First-principles data

Task: estimate the r²SCAN+rVV10 result for a-La₂₇.₇Hf₁₀.₂O₆₂ (remark: a learned potential made the glass).
Answer: vibrational specific heat (harmonic, T = 100 K) 0.156 J/g·K, vibrational specific heat (harmonic, T = 150 K) 0.219 J/g·K, vibrational specific heat (harmonic, T = 200 K) 0.262 J/g·K, vibrational specific heat (harmonic, T = 250 K) 0.292 J/g·K, vibrational specific heat (harmonic, T = 300 K) 0.311 J/g·K and vibrational specific heat (harmonic, T = 400 K) 0.335 J/g·K

Task: estimate the r²SCAN+rVV10 result for a-Si₃₁.₁Ca₈.₃O₄₁.₃N₁₉.₄ (remark: a learned potential made the glass).
Answer: vibrational specific heat (harmonic, T = 100 K) 0.243 J/g·K, vibrational specific heat (harmonic, T = 150 K) 0.393 J/g·K, vibrational specific heat (harmonic, T = 200 K) 0.520 J/g·K, vibrational specific heat (harmonic, T = 250 K) 0.626 J/g·K, vibrational specific heat (harmonic, T = 300 K) 0.714 J/g·K and vibrational specific heat (harmonic, T = 400 K) 0.845 J/g·K

Q: What does r²SCAN+rVV10 give for amorphous Si55N28C12H5 at 2.424 g/cm³ (remark: a learned potential made the glass)?
A: The vibrational specific heat (harmonic, T = 100 K) is 0.211 J/g·K, the vibrational specific heat (harmonic, T = 150 K) is 0.378 J/g·K, the vibrational specific heat (harmonic, T = 200 K) is 0.523 J/g·K, the vibrational specific heat (harmonic, T = 250 K) is 0.644 J/g·K, the vibrational specific heat (harmonic, T = 300 K) is 0.741 J/g·K and the vibrational specific heat (harmonic, T = 400 K) is 0.879 J/g·K.

Q: What does r2SCAN meta-GGA give for amorphous Zr63N37 (remark: a learned potential made the glass; some cells are partly ordered)?
A: The vibrational specific heat (harmonic, T = 100 K) is 0.170 J/g·K, the vibrational specific heat (harmonic, T = 150 K) is 0.240 J/g·K, the vibrational specific heat (harmonic, T = 200 K) is 0.286 J/g·K, the vibrational specific heat (harmonic, T = 250 K) is 0.316 J/g·K, the vibrational specific heat (harmonic, T = 300 K) is 0.336 J/g·K and the vibrational specific heat (harmonic, T = 400 K) is 0.360 J/g·K.